DFT results

Q: What does ωB97M-V/SMD//B3LYP-D4 with no outer waters give for aqueous [WOCl(OH)3(H2O)]⁻ (distorted octahedral, doublet)?
A: The Wiberg bond order from W to Cl is 0.54, the Wiberg bond order from W to oxo is 1.73, the lowest Wiberg bond order from W to hydroxide is 0.66, the highest Wiberg bond order from W to hydroxide is 0.70 and the Wiberg bond order from W to water is 0.15.